Calculated properties

Crystal	Symmetry	System	Method	Remark	Substitutional energy [eV]
MgSe2O5	Pbcn	In substituting for Se, 1 in 8	PBE	doubtful: it includes the strain energy of another functional's geometry	0.44